PET-OMat-S (machine-learned potential) predicts that orthorhombic FePt2Pd (space group No. 47) has a softest optical mode frequency at q = 0 (negative if unstable) of 87.78 cm⁻¹.
PET-OMAD-S (machine-learned potential) predicts that PbCdSe2 (space group P4/mmm) has a softest optical mode frequency at q = 0 (negative if unstable) of 24.69 cm⁻¹.
DFT-PBE predicts that Y2ScAlN4 (space group I4/mmm) has a softest optical mode frequency at q = 0 (negative if unstable) of -279.1 cm⁻¹.
DFT-PBE gives 1T-RhTe2 (space group No. 164) a softest optical mode frequency at q = 0 (negative if unstable) of 109.6 cm⁻¹.
SevenNet-0+D3(BJ) (machine-learned potential) gives trigonal AlInGa2O6 (space group No. 164) a softest optical mode frequency at q = 0 (negative if unstable) of 93.51 cm⁻¹.
PET-MAD-S 1.6 (machine-learned potential) predicts that tetragonal MoWS6 (space group No. 99) (remark: doubtful: it relaxed to a cell whose proportions differ from the given one's by over 8%) has a softest optical mode frequency at q = 0 (negative if unstable) of -62.35 cm⁻¹.
DFT-PBEsol predicts that cubic Cs2SiF6 (space group No. 225) (uniaxially strained by -1% along [111]) has a softest optical mode frequency at q = 0 (negative if unstable) of 60.85 cm⁻¹, an average high-frequency dielectric constant of 2.058, a static refractive index n(0) averaged over directions of 1.435 and an optical anisotropy Δn (ne − no) of 0.000. In the lab, unstrained Cs2SiF6 (Fm-3m) shows a refractive index of 1.3847 (at 589 nm).
SevenNet-0 (machine-learned potential) gives hexagonal NbMoCo6 (space group No. 187) a softest optical mode frequency at q = 0 (negative if unstable) of 84.32 cm⁻¹.
PET-OMat-S (machine-learned potential) gives orthorhombic W2MoSi6 (space group No. 21) (-1.2% (010) biaxial strain) a softest optical mode frequency at q = 0 (negative if unstable) of 145.0 cm⁻¹.
PET-MAD-S 1.6 (machine-learned potential) predicts that rhombohedral Zr3Mo3Bi2 (space group No. 155) has a softest optical mode frequency at q = 0 (negative if unstable) of 80.82 cm⁻¹.
vdW-DF-cx gives rhombohedral AgBiO2 (space group No. 166) a softest optical mode frequency at q = 0 (negative if unstable) of 55.98 cm⁻¹.
SevenNet-l3i5 (machine-learned potential) gives trigonal Sn4TaGe3 (space group No. 156) a softest optical mode frequency at q = 0 (negative if unstable) of 10.42 cm⁻¹.
MACE-MPA-0 (machine-learned potential) predicts that tetragonal Fe2Co2N (space group No. 123) has a softest optical mode frequency at q = 0 (negative if unstable) of 94.14 cm⁻¹.
DFT-PBEsol gives orthorhombic PtNiSi2 (space group No. 26) (15 GPa) a softest optical mode frequency at q = 0 (negative if unstable) of 94.80 cm⁻¹.
SevenNet-l3i5 (machine-learned potential) gives tetragonal Mg2LuTaO6 (space group No. 123) a softest optical mode frequency at q = 0 (negative if unstable) of -292.0 cm⁻¹.
DFT-PBEsol predicts that cubic BaF2 (space group No. 225) (constrained to the SrF2 lattice) (remark: doubtful) has a softest optical mode frequency at q = 0 (negative if unstable) of 296.0 cm⁻¹.
DFT-PBE predicts that tetragonal HfGeO4 (space group No. 113) has a softest optical mode frequency at q = 0 (negative if unstable) of 94.86 cm⁻¹.
SevenNet-0 (machine-learned potential) predicts that Sn3GeSi2N8 (space group Pm) has a softest optical mode frequency at q = 0 (negative if unstable) of 70.00 cm⁻¹.
PET-OMat-S (machine-learned potential) predicts that Mn3Se2 (space group P4mm) has a softest optical mode frequency at q = 0 (negative if unstable) of 91.01 cm⁻¹.
DFT (r2SCAN) predicts that an ultrathin sheet of WSSe (in-plane strain: +2%, biaxial) has a softest optical mode frequency at q = 0 (negative if unstable) of 199.4 cm⁻¹.
LAK gives NbAs (space group I41md) a softest optical mode frequency at q = 0 (negative if unstable) of 145.2 cm⁻¹.
SevenNet-0 (machine-learned potential) predicts that tetragonal Pb2HfTiO6 (space group No. 99) has a softest optical mode frequency at q = 0 (negative if unstable) of 35.86 cm⁻¹.
DFT-PBEsol predicts that α-LiFeO2-type LiInO2 (-2.4% (001) biaxial strain) has a softest optical mode frequency at q = 0 (negative if unstable) of 123.9 cm⁻¹.
DFT-PBEsol gives perovskite BaZrS3 (+3% (100) biaxial strain) a softest optical mode frequency at q = 0 (negative if unstable) of 43.14 cm⁻¹.
DFT (LDA) gives Na3Cl2I (space group P-6m2) a softest optical mode frequency at q = 0 (negative if unstable) of 59.42 cm⁻¹ and an average high-frequency dielectric constant of 3.051.
CHGNet 0.3.0 (machine-learned potential) predicts that hexagonal PbTe (space group No. 194) (-4.5% (0001) biaxial strain, out-of-plane dimension fixed) has a softest optical mode frequency at q = 0 (negative if unstable) of 31.38 cm⁻¹.
PBE+D3(BJ) predicts that hexagonal InGaSeTe (space group No. 187) has a softest optical mode frequency at q = 0 (negative if unstable) of 18.76 cm⁻¹.
DFT-PBE gives rock salt TiN (space group No. 225) (+3.6% shear, axes [110] and [001]) a softest optical mode frequency at q = 0 (negative if unstable) of 499.0 cm⁻¹.
r²SCAN+D3(BJ) gives cubic CeOS (space group No. 216) a softest optical mode frequency at q = 0 (negative if unstable) of 142.6 cm⁻¹.
PET-MAD-S 1.6+D3(BJ) (machine-learned potential) gives trigonal Cd3HgZn2Se6 (space group No. 156) a softest optical mode frequency at q = 0 (negative if unstable) of 19.29 cm⁻¹.
GFN1-xTB (tight binding) predicts that rhombohedral GaN (space group No. 166) has a softest optical mode frequency at q = 0 (negative if unstable) of 92.87 cm⁻¹.
DFT-PBEsol gives PbSnTe2 (space group P4/mmm) (+1.5% uniaxial strain along [100]) a softest optical mode frequency at q = 0 (negative if unstable) of -26.65 cm⁻¹.